Simulation summary

monoclinic HfO2 in P2_1/c, O_i, charge +1, spin 1/2, about C1 symmetry, nucleus: O with 3 Hf at 2.05 to 2.13 Å and 1 O at 2.30 Å, 2.3 Å from the atom with the most spin
functional: DD-PBE0 on HSE06 geometries
¹⁷O isotropic hyperfine coupling constant: -22.1 MHz
anisotropic ¹⁷O hyperfine coupling constant b (A∥ = a + 2b): -17.1 MHz
electric quadrupole interaction constant eQV_zz/h of O-17: 1.11 MHz
net spin within the atom's Voronoi cell: 0.098 electrons

beta-Ga2O3 in C2/m, O_i-Si_Ga, charge 0, spin 1/2, on the Ga site with 4 O at a mean 1.84 Å, about C1 symmetry, nucleus: O with 1 Si at 1.70 Å, part of the defect and with the most spin
functional: r2SCAN on HSE06 geometries
remark: this charge is never the stable one; in a test radical the isotropic part was over 25% off the all-electron value
¹⁷O isotropic hyperfine coupling constant: -80.9 MHz
anisotropic ¹⁷O hyperfine coupling constant b (A∥ = a + 2b): -108 MHz

GaInO4Zn in P2/m, V_Ga-Sn_Ga, Ga and Zn ordered in rows, charge -1, spin 1/2, about C1 symmetry, nucleus: O with 1 Ga at 1.88 Å and 1 Zn at 1.99 Å, with the most spin
functional: DD-PBE0 on HSE06 geometries
remark: this charge is never the stable one
¹⁷O isotropic hyperfine coupling constant: -45.4 MHz
anisotropic ¹⁷O hyperfine coupling constant b (A∥ = a + 2b): -123 MHz
electric quadrupole interaction constant eQV_zz/h of O-17: -13.5 MHz
net spin within the atom's Voronoi cell: 0.819 electrons

rutile O2Ti in P4_2/mnm, V_Ti, charge 0, spin 1, about C1 symmetry, nucleus: O with 2 Ti at 1.80 Å, 2.49 Å from the atom with the most spin
functional: PBEsol on HSE06 geometries
remark: the state is in doubt
¹⁷O isotropic hyperfine coupling constant: -1.05 MHz
anisotropic ¹⁷O hyperfine coupling constant b (A∥ = a + 2b): -1.60 MHz
electric quadrupole interaction constant eQV_zz/h of O-17: -0.80 MHz
net spin within the atom's Voronoi cell: 0.019 electrons

cubic In2O3, Co_In, charge +1, spin 1/2, on the In site with 6 O at a mean 2.18 Å, about S6 symmetry, nucleus: O with 4 In at 2.12 to 2.24 Å, 4.06 Å from the atom with the most spin, mean of 6 alike
functional: hybrid DFT (HSE06)
¹⁷O isotropic hyperfine coupling constant: -1.18 MHz
anisotropic ¹⁷O hyperfine coupling constant b (A∥ = a + 2b): -0.48 MHz
electric quadrupole interaction constant eQV_zz/h of O-17: -1.38 MHz
electric field gradient asymmetry parameter: 0.71
net spin within the atom's Voronoi cell: 0.001 electrons
atomic p spin population ρp (PAW sphere): 0.001 electrons

α-quartz O2Si, N_O-C_Si, charge 0, spin 1/2, about C1 symmetry, nucleus: O with 2 Si at 1.61 Å, 2.74 Å from the atom with the most spin
functional: hybrid DFT (HSE06)
¹⁷O isotropic hyperfine coupling constant: -3.41 MHz
anisotropic ¹⁷O hyperfine coupling constant b (A∥ = a + 2b): -5.12 MHz
electric quadrupole interaction constant eQV_zz/h of O-17: -5.46 MHz
electric field gradient asymmetry parameter: 0.29
net spin within the atom's Voronoi cell: 0.027 electrons
net s-electron spin within the atom's projector augmented-wave sphere: 0.001 electrons

α-Al2O3, Ge_Al, charge 0, spin 1/2, about C3 symmetry, nucleus: O with 4 Al at 1.84 to 1.99 Å, 4.18 Å from the atom with the most spin, mean of 3 alike
functional: DD-PBE0 on HSE06 geometries
remark: this charge is never the stable one
¹⁷O isotropic hyperfine coupling constant: -5.58 MHz
anisotropic ¹⁷O hyperfine coupling constant b (A∥ = a + 2b): -0.81 MHz
electric quadrupole interaction constant eQV_zz/h of O-17: 2.21 MHz
net spin within the atom's Voronoi cell: 0.005 electrons

OZn, V_Zn-Cu_Zn, charge 0, spin 3/2, about C1 symmetry, nucleus: O with 1 Cu at 1.90 Å and 3 Zn at 2.01 to 2.02 Å, 1.9 Å from the atom with the most spin, mean of 2 alike
functional: PBEsol on HSE06 geometries
remark: another electronic state than HSE06's; sensitive to the k-mesh
¹⁷O isotropic hyperfine coupling constant: -8.62 MHz
anisotropic ¹⁷O hyperfine coupling constant b (A∥ = a + 2b): -6.31 MHz
electric quadrupole interaction constant eQV_zz/h of O-17: -1.93 MHz
net spin within the atom's Voronoi cell: 0.169 electrons

monoclinic O2Zr, Cu_Zr, charge +1, spin 1, about C1 symmetry, nucleus: O with 2 Zr at 2.07 to 2.10 Å and 1 O at 2.30 Å, 2.72 Å from the atom with the most spin
functional: DD-PBE0 on HSE06 geometries
remark: a lower, rearranged state exists
¹⁷O isotropic hyperfine coupling constant: -20.8 MHz
anisotropic ¹⁷O hyperfine coupling constant b (A∥ = a + 2b): -56.1 MHz
electric quadrupole interaction constant eQV_zz/h of O-17: -12.0 MHz
net spin within the atom's Voronoi cell: 0.729 electrons

N2OSi2 in Cmc2_1, Fe_Si, charge -1, spin 5/2, about C1 symmetry, nucleus: O with 1 Si at 1.58 Å and 1 Fe at 1.82 Å, 1.82 Å from the atom with the most spin
functional: r2SCAN on HSE06 geometries
remark: in a test radical the isotropic part was over 25% off the all-electron value
¹⁷O isotropic hyperfine coupling constant: -17.4 MHz
anisotropic ¹⁷O hyperfine coupling constant b (A∥ = a + 2b): -1.79 MHz

HfZrO4 in Pc, vacancy of O next to a vacancy of Zr, polar orthorhombic phase, Hf and Zr in alternate (001) planes, charge -3, spin 1/2, on the O site with 1 Hf and 2 Zr at a mean 2.11 Å, about C1 symmetry, nucleus: O with 2 Hf at 2.13 to 2.22 Å and 2 Zr at 2.13 to 2.33 Å, 2.13 Å from the atom with the most spin
functional: PBEsol on HSE06 geometries
¹⁷O isotropic hyperfine coupling constant: -12.3 MHz
anisotropic ¹⁷O hyperfine coupling constant b (A∥ = a + 2b): -5.12 MHz
electric quadrupole interaction constant eQV_zz/h of O-17: -1.10 MHz
net spin within the atom's Voronoi cell: 0.078 electrons

hafnon (HfO4Si), Si_Hf, charge -1, spin 1/2, about C1 symmetry, nucleus: O with 1 Si at 1.60 Å and 1 Hf at 2.15 Å, 2.41 Å from the atom with the most spin
functional: PBEsol on HSE06 geometries
¹⁷O isotropic hyperfine coupling constant: -88.6 MHz
anisotropic ¹⁷O hyperfine coupling constant b (A∥ = a + 2b): -7.99 MHz
electric quadrupole interaction constant eQV_zz/h of O-17: 2.54 MHz
net spin within the atom's Voronoi cell: 0.068 electrons